Pr3SbO7 (Cmcm) by r2SCAN -> electron effective mass along [100] 0.48 m_0, electron effective mass along the b axis 0.61 m_0, electron effective mass along c 0.64 m_0
Nb2O(PO4)2 (Cmce) by HSE06 -> calculated Eg (direct) 1.73 eV
Zr3Cu3Zn8 (Immm) by r2SCAN -> bandwidth of hyperbolic dispersion 0.00 eV, absorptive part ε2 of the interband dielectric function averaged from 800 to 2500 nm 42
ZrPtCuSi2 (I-4m2) by r2SCAN -> Zr 4d partial density of states at the Fermi level per eV per Zr atom 0.60, Pt 5d partial density of states at the Fermi level per eV per Pt atom 0.14, Cu 3d partial density of states at the Fermi level per eV per Cu atom 0.075, Si 3p partial density of states at the Fermi level per eV per Si atom 0.12
Cu8Ge2Si (Immm) by r2SCAN -> occupation n_3d per Cu atom 9.7, barycentre of the filled part of the Cu 3d band referenced to the Fermi energy -3.62 eV, occupation n_4s per Ge atom 1.5, barycentre of the filled part of the Ge 4s band referenced to the Fermi energy -9.59 eV, occupation n_4p per Ge atom 3.6, barycentre of the filled part of the Ge 4p band referenced to the Fermi energy -4.26 eV
Co2RuGa3 (P4/mmm) by r2SCAN -> unscreened plasma energy of the conduction electrons 3.93 eV, energy of the lowest plasmon mode 19.88 eV, −ε′/ε″ (633 nm) 0.03, absorptance averaged over the solar spectrum in the opaque limit 45 %, T_lum (film thickness 10 nm) 30 %, absorptive part ε2 of the interband dielectric function averaged from 800 to 2500 nm 31
Ca2Mg3Au2 (C2/m) by r2SCAN -> ωp 4.59 eV, vF,rms 6.68 ×10⁵ m/s, ρ0 × λ 17.0 ×10⁻¹⁶ Ω m², smallest principal plasma frequency 3.60 eV, ωp,max 5.55 eV, ρλ product along the best axis 12.6 ×10⁻¹⁶ Ω m²
CoRuIr2 (I4/mmm) by r2SCAN -> formation energy from the elements 0.05 eV per atom
Fe6PdPt3 (P21/m) by r2SCAN -> formation energy from the elements -0.19 eV per atom
Pb2MnReO6 (I4mm) by r2SCAN+U -> bulk-to-shear modulus ratio 2.25, longitudinal speed of sound 3.65 km/s, transverse acoustic velocity 1.93 km/s, mean sound velocity vm 2.16 km/s, Debye temperature 267 K, minimal lattice thermal conductivity (k_min) 0.72 W m-1 K-1
SrSnOTe (Pnma) by r2SCAN+rVV10 -> occupation n_5s per Te atom 1.8, DOS-weighted average of E − E_VBM over occupied Te 5s states -11.26 eV, occupation n_5p per Te atom 4.7, DOS-weighted average of E − E_VBM over occupied Te 5p states -2.55 eV
Sr3GaSn3 (C2/m) by r2SCAN -> mean atomic volume 31.6 Å³/atom
Pt5Cu (Cmmm) by r2SCAN -> B0 255 GPa
C5H5ClCuN2O3 (C2/c) by r2SCAN+rVV10 -> magnetic moment per atom 0.00 μ_B/atom
LaRhSi (P213) by r2SCAN -> La 5d partial density of states at the Fermi level per eV per La atom 0.35, La 4f partial density of states at the Fermi level per eV per La atom 0.044, Rh 4d partial density of states at the Fermi level per eV per Rh atom 0.22, Si 3p partial density of states at the Fermi level per eV per Si atom 0.22
Sc3NiGa3Sn2 (P-62m) by r2SCAN -> abs. cross section per particle volume (small sphere in water, 400–700 nm) 10 μm²/μm³, abs. cross section per particle volume (small sphere in water, 700–1350 nm) 4.2 μm²/μm³
Co2Nb2O7 (C2/m) by HSE06 -> magnitude of the largest Co magnetic moment within atomic spheres 2.60 Bohr magnetons
Rh2AuGe (P4/mmm) by r2SCAN -> B0 195 GPa
La3Rh2Ir7 (R-3m) by r2SCAN -> minimum rhodium–iridium bond distance d_min 2.62 Å, distance between nearest iridium atoms 2.65 Å, minimum lanthanum–rhodium bond distance d_min 3.10 Å, minimum lanthanum–iridium bond distance d_min 3.11 Å
MgCu (R-3m) by r2SCAN -> DOS(EF) 0.44 per eV per atom
CsSnI2Cl (Cm) by r2SCAN+rVV10 shifted to the HSE06 gap -> long-wavelength limit of the optical refractive index n∞ 2.66, high-frequency relative permittivity 7.09, refractive index at 589 nm 2.89, long-wavelength birefringence 0.761, birefringence value (Δn) at λ = 589 nm 0.884, threshold energy for direct absorption of 1 per micrometer 0.75 eV
BaSrOSe (Pca21) by r2SCAN+rVV10 -> Sr quadrupolar coupling magnitude 75.8 MHz, highest-frequency Sr NQR line 12.6 MHz, principal EFG component Vzz at the O site -0.92 ×10²¹ V/m², EFG asymmetry (O) 0.89, O quadrupolar coupling magnitude 0.566 MHz, highest-frequency O NQR line 0.153 MHz
Mg2Pd2In (Immm) by r2SCAN -> Bader partial charge averaged over Mg sites 1.56 e, Bader partial charge averaged over Pd sites -1.56 e, Bader partial charge averaged over In sites 0.00 e
BaPtIn3 (P4/nmm) by r2SCAN -> G 17.6 GPa, tensile modulus 48.1 GPa, lateral contraction ratio ν 0.36, theoretical density 8.33 g/cm³, bulk modulus 58.3 GPa, universal elastic anisotropy (AU) 0.78
PrMnGeO5 (P-1) by r2SCAN+U shifted to the HSE06 gap -> principal refractive index at 589 nm (34° from a) 1.93, refractive index n at 19° from [010] (λ = 589 nm) 2.02, c-axis refractive index at 589 nm 2.14
Sc2RuPt (Fm-3m) by r2SCAN -> unscreened plasma energy of the conduction electrons 4.04 eV, energy of the lowest plasmon mode 12.64 eV, −ε′/ε″ (633 nm) 0.56, absorptance averaged over the solar spectrum in the opaque limit 39 %, T_lum (film thickness 10 nm) 43 %, absorptive part ε2 of the interband dielectric function averaged from 800 to 2500 nm 56
C5H8O3S2 (P21/c) by r2SCAN+rVV10 shifted to the HSE06 gap -> threshold energy for direct absorption of 1 per micrometer 4.26 eV, calculated absorption onset relative to the band gap 0.19 eV, threshold energy for direct absorption of 10 per micrometer 4.40 eV, α_dir(589 nm) 0.00 per μm, limiting efficiency of a 0.5-micrometre-thick solar cell based on the direct absorption spectrum 0.0 %
KCu2VS4 (Ama2) by r2SCAN -> energy separation between the two highest valence bands 0.00 eV
Y4Zn5Ge6 (Cmc21) by HSE06 -> calculated bandgap 0.00 eV
Rb4CaU3O12 (Im-3m) by r2SCAN shifted to the HSE06 gap -> long-wavelength limit of the optical refractive index n∞ 1.98, high-frequency relative permittivity 3.94, refractive index at 589 nm 2.04, Abbe value 23, threshold energy for direct absorption of 1 per micrometer 4.16 eV, calculated absorption onset relative to the band gap 0.22 eV
Ba5In2Al2IrO13Cl (P63/mmc) by HSE06 -> calculated bandgap 1.73 eV
AuGaTe3 (P-1) by r2SCAN+rVV10 -> Bader partial charge averaged over Au sites -0.22 e, Bader partial charge averaged over Ga sites 0.66 e, Bader partial charge averaged over Te sites -0.15 e